First-principles data

We ran r2SCAN meta-GGA on TaTiMo4 [P-3m1] and found that its energy of formation is -0.11 eV per atom.